{"formula": "a-InGaZnO4 at a low density of 4.75 g/cm³", "case": "Ga atom (neighbours O at 1.80, 1.81 and 1.91 Å; nearest metal Ga at 2.97 Å; 1.84 Å from the defect) with the most spin in its sphere at an O vacancy (charge +1; the missing O was bonded to 1 In and 2 Ga; nearest metals In at 1.7 Å, Ga at 1.8 Å, Ga at 2.3 Å, Ga at 3.2 Å and Ga at 3.6 Å)", "xc": "r2SCAN", "remark": "a learned potential made the glass; this form is never the stable one in HSE06", "l = 0 component of the spin population in the atom's PAW augmentation sphere [electrons]": 0.062, "l = 1 projected spin population in the atom's PAW augmentation sphere [electrons]": 0.079, "d-orbital spin population in the atom's PAW sphere [electrons]": 0.010}
{"formula": "amorphous In-Ga-Zn oxide (In:Ga:Zn = 2:1:2)", "case": "In atom (neighbours O at 2.06, 2.07, 2.13 and 2.13 Å; nearest metal Zn at 3.14 Å; 1.91 Å from the defect) at an O vacancy (charge +1; the missing O was bonded to 1 In, 1 Ga and 1 Zn; nearest metals Zn at 1.8 Å, In at 1.9 Å, Ga at 2.4 Å, Zn at 3.0 Å and In at 3.3 Å)", "xc": "HSE06 on r2SCAN geometries", "remark": "a learned potential made the glass; this form is never the stable one in HSE06", "l = 0 component of the spin population in the atom's PAW augmentation sphere [electrons]": 0.036, "l = 1 projected spin population in the atom's PAW augmentation sphere [electrons]": 0.031, "d-orbital spin population in the atom's PAW sphere [electrons]": 0.017}
{"formula": "non-crystalline Ga2O3", "case": "Ga atom (neighbours O at 1.86, 1.88 and 1.88 Å; nearest metal Ga at 3.08 Å; 1.76 Å from the defect) with the most spin in its sphere at an O vacancy (charge +1; the missing O was bonded to 4 Ga; nearest metals Ga at 1.8 Å, Ga at 2.2 Å, Ga at 2.2 Å, Ga at 2.3 Å and Ga at 3.4 Å)", "xc": "LAK on r2SCAN geometries", "remark": "a learned potential made the glass; this form is never the stable one in HSE06", "l = 0 component of the spin population in the atom's PAW augmentation sphere [electrons]": 0.157, "l = 1 projected spin population in the atom's PAW augmentation sphere [electrons]": 0.129, "d-orbital spin population in the atom's PAW sphere [electrons]": 0.002}
{"formula": "amorphous Ga-Zn oxide (Ga:Zn = 1:2)", "case": "Zn atom (neighbours O at 1.84, 1.87 and 2.07 Å; nearest metal Zn at 2.81 Å; 2.16 Å from the defect) at an O vacancy (charge +1; the missing O was bonded to 1 Ga and 3 Zn; nearest metals Ga at 2.0 Å, Zn at 2.2 Å, Zn at 2.3 Å, Zn at 2.7 Å and Zn at 3.3 Å)", "xc": "r2SCAN", "remark": "a learned potential made the glass; this form is never the stable one in HSE06", "l = 0 component of the spin population in the atom's PAW augmentation sphere [electrons]": 0.001, "l = 1 projected spin population in the atom's PAW augmentation sphere [electrons]": 0.005, "d-orbital spin population in the atom's PAW sphere [electrons]": 0.010}
{"formula": "amorphous In-Ga-Zn oxide (In:Ga:Zn = 5:1:6)", "case": "Zn atom (neighbours O at 1.95, 1.99, 2.04 and 2.44 Å; nearest metal Zn at 2.97 Å; 1.84 Å from the defect) at an O vacancy (charge +1; the missing O was bonded to 4 Zn; nearest metals Zn at 1.8 Å, Zn at 1.8 Å, Zn at 1.9 Å, Zn at 2.1 Å and Ga at 3.4 Å)", "xc": "LAK on r2SCAN geometries", "remark": "a learned potential made the glass; it may ionize in a larger cell; this form is never the stable one in HSE06", "l = 0 component of the spin population in the atom's PAW augmentation sphere [electrons]": 0.032, "l = 1 projected spin population in the atom's PAW augmentation sphere [electrons]": 0.034, "d-orbital spin population in the atom's PAW sphere [electrons]": 0.007}
{"formula": "amorphous GaZnO_x (Ga/Zn = 5/1)", "case": "Ga atom (neighbours O at 1.85, 1.92, 1.94, 2.01 and 2.02 Å; nearest metal Ga at 3.01 Å; 4.06 Å from the defect) at an O vacancy (charge +1; the missing O was bonded to 3 Ga; nearest metals Ga at 1.5 Å, Ga at 1.9 Å, Ga at 2.2 Å, Ga at 3.2 Å and Ga at 3.6 Å)", "xc": "r2SCAN", "remark": "a learned potential made the glass; this form is never the stable one in HSE06", "l = 0 component of the spin population in the atom's PAW augmentation sphere [electrons]": 0.002, "l = 1 projected spin population in the atom's PAW augmentation sphere [electrons]": 0.003, "d-orbital spin population in the atom's PAW sphere [electrons]": 0.001}
{"formula": "amorphous GaZnO_x (Ga/Zn = 2/1)", "case": "Ga atom (neighbours O at 1.84, 1.89 and 1.89 Å; nearest metal Ga at 3.03 Å; 1.77 Å from the defect) with the most spin in its sphere at an O vacancy (charge +1; the missing O was bonded to 3 Ga; nearest metals Ga at 1.8 Å, Ga at 1.8 Å, Ga at 2.6 Å, Ga at 3.5 Å and Ga at 3.5 Å)", "xc": "HSE06 on r2SCAN geometries", "remark": "a learned potential made the glass; this form is never the stable one in HSE06", "l = 0 component of the spin population in the atom's PAW augmentation sphere [electrons]": 0.127, "l = 1 projected spin population in the atom's PAW augmentation sphere [electrons]": 0.110, "d-orbital spin population in the atom's PAW sphere [electrons]": 0.009}
{"formula": "amorphous mixed oxide of indium, gallium and zinc in the atomic proportions 1:3:6", "case": "O atom (neighbours Ga at 1.90 Å (which has 3 O), Zn at 1.97 Å (4 O), Zn at 2.09 Å (5 O), Zn at 2.20 Å (4 O); 2.43 Å from the defect) at an O vacancy holding one H (charge 0; as H on metal; the missing O was bonded to 1 Ga and 2 Zn; nearest metals Ga at 1.7 Å, Zn at 1.8 Å, Zn at 2.2 Å, Zn at 2.6 Å and Ga at 3.2 Å)", "xc": "r2SCAN", "remark": "a learned potential made the glass; this form is never the stable one in HSE06", "l = 0 component of the spin population in the atom's PAW augmentation sphere [electrons]": 0.001, "l = 1 projected spin population in the atom's PAW augmentation sphere [electrons]": 0.035}
{"formula": "amorphous GaZnO_x (Ga/Zn = 1/1)", "case": "O atom (neighbours Ga at 1.85 Å (which has 4 O), Ga at 1.87 Å (3 O), Ga at 2.00 Å (5 O); 2.74 Å from the defect) at an O vacancy (charge +1; the missing O was bonded to 3 Ga; nearest metals Ga at 1.6 Å, Ga at 1.9 Å, Ga at 2.7 Å, Zn at 3.2 Å and Zn at 3.2 Å)", "xc": "HSE06 on r2SCAN geometries", "remark": "a learned potential made the glass; this form is never the stable one in HSE06", "l = 0 component of the spin population in the atom's PAW augmentation sphere [electrons]": 0.007, "l = 1 projected spin population in the atom's PAW augmentation sphere [electrons]": 0.081}